Mo((CH3)3CN)2(N(CH3)2)2 adsorbed on Mo(110) precovered with 9.1 CO per nm², 1.75 nm² cell by RPBE//rev-vdW-DF2 (remark: the same calculation in rev-vdW-DF2 missed its lab check on clean surfaces; it binds differently on the clean surface) → ΔE_ads relative to the clean surface (positive = weaker adsorption) 2.37 eV
initially bare amorphous InGaZnO₄, with O replaced by 2 F at 0.9 per nm², recoil ejection of GaF from the surface, kick along the outward normal to the group GaF as a whole with ligands that it shared with its neighbours, which has 3 Ga-O, 1 Ga-F and 1 F-In bonds to the surface and whose Ga lies 1.48 Å below the highest atom, 1.16 nm² cell at 0 K by PBEsol on r²SCAN geometries (remark: not checked against measurements; a learned potential made the glass) → single-point removal energy of neutral GaF with no geometry optimization 8.79 eV
amorphous In-Ga-Zn oxide (In:Ga:Zn = 1:1:4), random atom, defect-free by HSE06 ΔSCF on r²SCAN geometries (remark: not checked against measurements; a learned potential made the glass) → XPS binding-energy shift of In 3d from the indium average in the defect-free film (highest value among 12 sites) 0.36 eV, dispersion (1 s.d.) of indium 3d core-level shifts among 12 sites 0.21 eV, ΔEB(In 3d) relative to the In average in the defect-free film (mean of the 9 sites coordinated to 5 O) -0.03 eV, ΔEB(In 3d) relative to the In average in the defect-free film (mean of the 3 sites coordinated to 6 O) -0.09 eV, mean O 1s core-level binding-energy shift over 48 sites (relative to the O mean in the defect-free film) -0.03 eV, Eb(O 1s, lowest of 48 sites) − Eb(O 1s, defect-free film mean) -0.67 eV
hydrogen-free a-SiOC containing 9 at.% carbon (Si₄₂C₁₀O₆₄ cell), reaction Si-O + H2S → Si-SH + H-O of one molecule with one Si-O bond, at one 1.66 Å bond picked as typical, with the attacked Si bonded to 3 O and 1 C, and the leaving O to 2 Si at an angle of 129° to the bond, at the transition state by r²SCAN+rVV10 (remark: the glass is a bond-switching model; a higher saddle may lie on the way) → net atomic charge on the attacked Si (Bader) 2.97 e, q_Bader(leaving O) -1.48 e, Bader charge on the S atom of the molecule -0.60 e, Bader effective charge of the H atom that undergoes transfer 0.63 e
amorphous In-Ga-Zn oxide (In:Ga:Zn = 3:1:1), Zn atom (neighbours O at 1.91, 1.99 and 2.00 Å; H at 1.62 Å; nearest metal In at 3.01 Å; 1.62 Å from the defect) at an O vacancy with one H 3.9 Å away (charge -1; as H on metal; the missing O was bonded to 2 In and 1 Zn; the metals nearest to the vacant site are Ga at 1.1 Å, Zn at 1.8 Å, Zn at 2.0 Å, In at 3.3 Å and Zn at 3.4 Å) by LAK ΔSCF on r²SCAN geometries (remark: not checked against measurements; a learned potential made the glass; it may ionize in a larger cell; metals trap two of the electrons, and in HSE06 such forms are almost never as stable as charge +1; without the cell's charged background, about 0.2 eV higher per unit of positive charge) → Zn 2p XPS binding energy shift vs. the mean over Zn atoms in the defect-free film -0.08 eV
sphalerite zinc(II) selenide, hydrogen in an interstitial position paired with an aluminum substitutional on zinc (Hᵢ–Al(Zn)), charge 0, C3v symmetry, local vibrational mode: the highest of 3, mainly a stretch of Al-H by HSE06 at r²SCAN's lattice → harmonic mode frequency ω (64-site supercell, Brillouin zone sampled at one point) 1704 cm-1
amorphous In-Ga oxide (In:Ga = 1:5), Ga atom (with a share of the trapped electrons; neighbours O at 1.89, 1.91 and 1.94 Å; nearest metal Ga at 2.41 Å; 4.45 Å from the defect) at interstitial H (charge -1; as a hydroxyl; nearest metals Ga at 2.3 Å, Ga at 2.5 Å, Ga at 2.6 Å, Ga at 2.7 Å and Ga at 2.7 Å) by r²SCAN (remark: not checked against measurements; a learned potential made the glass; metals trap two of the electrons, and in HSE06 such forms are almost never as stable as charge +1; includes a lasting rearrangement of the glass; without the cell's charged background, about 0.2 eV higher per unit of positive charge; with the core hole its sign may differ) → ΔEB(Ga 1s, initial state) with respect to the pristine-film Ga average -0.28 eV, defect-induced initial-state shift in the Ga 1s binding energy of the same atom -0.44 eV
amorphous InZnO_x (In/Zn = 5/1), Zn atom (bonded to 4 O; 3.39 Å from the defect) at an O vacancy holding one H (charge +1; as H on metal; the missing O was bonded to 3 In; nearest metals In at 1.9 Å, In at 2.0 Å, In at 2.1 Å, Zn at 3.5 Å and In at 3.5 Å) by LAK on r²SCAN geometries (remark: such values missed their lab check; a learned potential made the glass) → zinc-67 quadrupolar coupling C_Q -24.2 MHz
reaction Ir(EtCp)(cod)* → Ir(EtCp)* + cod* on Ir(111) precovered with 3.7 NH per nm², 1.61 nm² cell, cod: 1,5-cyclooctadiene by harmonic transition-state theory on rev-vdW-DF2 (remark: this method missed its lab check on clean surfaces' barriers; the layer has a lower arrangement that the search missed; the search may have missed a lower arrangement of the layer; only an estimate, as no saddle converged; may be too fast, as any rise to the separated fragments isn't counted; DFT didn't follow the whole path) → log10 k_fwd (s⁻¹) at 200 °C -8.1, log10 k_fwd (s⁻¹) at 300 °C -4.4, log10 k_fwd (s⁻¹) at 400 °C -1.7, log₁₀ of the reaction probability per gas-surface collision at 300 °C, without blocking by the layer -13.3
Ni(EtCp)2 adsorbed on Al/Ni-terminated NiAl(110) precovered with 21.9 Ni per nm², 1.64 nm² cell by rev-vdW-DF2 (remark: this method missed its lab check on clean surfaces; the program warned about an electronic state; it binds differently on the clean surface) → ΔE_ads relative to the clean surface (positive = weaker adsorption) -1.37 eV
zinc-blende gallium(III) phosphide, zinc substitutional on gallium paired with a cadmium substitutional on gallium (ZnGa–CdGa), charge -1, spin 1/2, about Cs symmetry, nucleus: Zn with 4 P at 2.34 to 2.39 Å, part of the defect, 2.36 Å from the atom with the most spin by DD-PBE0 on HSE06 geometries → ⁶⁷Zn quadrupolar coupling constant CQ 12.0 MHz, Voronoi spin population of the atom 0.027 electrons
cubic gallium(III) arsenide, arsenic vacancy paired with a boron substitutional on gallium (VAs–BGa), charge 0, spin 1/2, about Cs symmetry, nucleus: As with 4 Ga at 2.45 to 2.46 Å, 5.87 Å from the atom with the most spin, mean of 2 alike by r²SCAN on HSE06 geometries (remark: this charge is never the stable one) → ⁷⁵As NQCC 10.0 MHz, Voronoi spin population of the atom 0.021 electrons
rutile stannic oxide in P4₂/mnm, chromium substitutional on tin (CrSn), charge +1, spin 1/2, about D2h symmetry, nucleus: O with 1 Cr at 1.90 Å and 2 Sn at 2.12 to 2.14 Å, 1.9 Å from the atom with the most spin, mean of 4 alike by HSE (remark: the ground state is unsure) → isotropic part of the ¹⁷O hyperfine tensor 7.47 MHz, anisotropic ¹⁷O hyperfine coupling constant b (A∥ = a + 2b) 9.36 MHz, ¹⁷O quadrupole coupling constant 3.74 MHz, EFG asymmetry parameter η 0.62, Voronoi spin population of the atom -0.057 electrons, s-orbital spin population in the atom's PAW sphere -0.002 electrons
α-cristobalite SiO₂(101) slab terminated by 2.4 Me3SiO and 2.4 OH groups per nm² of surface, C atom (in C5H5F3O2; bonded to 2 C and O) of reacted trifluoroacetylacetone (enol) (turned into C6H8F3O2 (with CH3 from the slab, on Si)), coverage 0.61 per nm² by HSE06 ΔSCF on r²SCAN+rVV10 geometries (remark: its lab check passed, but had no case like this; one of several forms of this termination; other products may be lower) → C 1s core ionization energy (relative to the vacuum level of the surface with no adsorbate, calibrated using one experimental peak) 291.45 eV
Ag(111) (clean surface), ordered monolayer of the sulfonic acid C6H6O3S (R-SO3H → RSO3* + ½ H2, R = phenyl), 3.47 molecules per nm², 1 per cell by r²SCAN+rVV10 on rev-vdW-DF2 geometries (remark: not checked against measurements) → reaction energy per molecule relative to the uncoated surface and gas-phase molecules (negative = favorable) -1.34 eV, surface work function prior to functionalisation 4.51 eV
zinc-blende boron arsenide, silicon substitutional on boron paired with an arsenic-on-boron antisite (SiB–AsB), in its lowest form at each charge by HSE (remark: the pair may not be bound; not checked against measurements) → (+1/0) defect level above the top of the valence band 1.40 eV, pressure dependence of the (+1/0) level above EV, d(ET − EV)/dP -10 meV/GPa, d(EC − ET)/dp, +1/0 level 3 meV/GPa
ferroelectric LN, bismuth substitutional on lithium (BiLi) by DD-RSH-CAM (remark: this charge state isn't settled) → distance between Bi and its nearest neighbor O in the +4 charge state 2.03 Å, off-center displacement of Bi (charge state +4) 0.03 Å, distance between Bi and its nearest neighbor O in the +2 charge state 2.26 Å, off-center displacement of Bi (charge state +2) 0.26 Å
fluorosilicate glass (SiOF) with 7% F (modelled as Si36F8O68), reaction Si-F + H2S → Si-SH + HF of one molecule with one Si-F bond, at one 1.58 Å bond picked for a low transition state, with the attacked Si bonded to 1 F and 3 O, and the leaving F to 1 Si by transition-state theory on r²SCAN+rVV10 (remark: not checked against measurements; the glass is a bond-switching model; may be several orders of magnitude too high; no tunnelling or back reaction) → log10 of the reaction rate constant k in s⁻¹ at 25 °C, starting from the molecular precursor state beside the bond -21.9, log10 of the reaction rate per bond in s⁻¹ at 25 °C, in equilibrium with the gas at 1 bar -21.9
amorphous In₂O₃, O atom (neighbours In at 2.00 Å (which has 5 O), In at 2.07 Å (5 O), In at 2.12 Å (5 O)), defect-free, quenched sample 5, 1 eV broadening, energy scale calibrated to ZnO's measured peak by r²SCAN with half a core hole (remark: not checked against measurements; a learned potential made the glass) → maximum cross-section σ_max of the 1st of 4 O K-edge absorption peaks 1.25 Mb, oxygen K-edge photoabsorption cross section at peak 2 of 4 0.62 Mb, oxygen K-edge X-ray absorption cross section at peak 3 of 4 0.94 Mb, σ_peak (O K-edge, peak 4 of 4) 0.47 Mb
clean Ta(110) surface after uptake of 19.6 Cl atoms/nm², reaction HCl(g) → Cl(surface) + 1/2 H2(g), 0.92 nm² cell by RPBE//r²SCAN+rVV10 (remark: r2SCAN+rVV10 missed its lab check; a rebuilt layer, which a real surface needn't reach) → ΔEr averaged over coverage from 0 to this value -0.76 eV
Hf₀.₅Zr₀.₅O₂:Be (Pca2₁, 3.12% cation-site substitution, 1.56% of O sites vacant for charge balance), (001) film at +2% biaxial strain, one quasi-random Zr16Hf15BeO63 cell, lowest unconstrained path found for polarization reversal in 32 formula units by HSE06 on r²SCAN+rVV10 geometries (remark: not checked against measurements; the path passes a structure below both polar states) → energy barrier to polarisation reversal, ΔEb 8.9 meV per formula unit
bare Ge(100) in the p(2×2) buckled-dimer reconstruction, surface Ge atom (bonded to 3 Ge, and to O of the adsorbate; 0.4 Å below the adsorbate-free surface's top heavy atom) beside the adsorbed product of the step MeOH → OMe* + H* (MeOH dissociates at a bond to H), coverage 0.78 per nm² by PBEsol ΔSCF on r²SCAN+rVV10 geometries (remark: a 3p hole stands in for the 3d one; the product may have lower forms) → Ge 3d5/2 core ionization energy (relative to the vacuum level of the surface with no adsorbate, calibrated using one experimental peak) 34.30 eV, Ge 3d5/2 binding energy shift relative to the substrate peak 0.47 eV
6-layer stack of BN in Ab Bc Ca Bc Ca Ab stacking, sites lettered from the bottom, anions in capitals by rev-vdW-DF2 with spin-orbit coupling (remark: not checked against measurements) → layer-resolved VBM weight (layer 6, numbered bottom to top) 0.00 %, CBM energy at the M point referenced to the top-surface vacuum level -1.582 eV, fraction of the CBM state localized on layer 1 from the bottom 0.00 %, fraction of the CBM state localized on layer 2 from the bottom 1 %, fraction of the CBM state localized on layer 3 from the bottom 10 %, fraction of the CBM state localized on layer 4 from the bottom 20 %
elementary reaction MoCl₄(ads) + SiH₃(ads) → MoCl₃(ads) + SiH₃Cl(ads) on Mo/Si-terminated tetr-MoSi₂(110) by harmonic transition-state theory on rev-vdW-DF2 (remark: this method missed its lab check on barriers) → common logarithm of the rate constant of the forward reaction in s⁻¹ per site, at 200 °C and unit coverages 4.7, common logarithm of the rate constant of the forward reaction in s⁻¹ per site, at 300 °C and unit coverages 6.2, common logarithm of the rate constant of the forward reaction in s⁻¹ per site, at 400 °C and unit coverages 7.3, 300 °C reverse rate constant per site at unit coverages, log10(k/s⁻¹) 9.9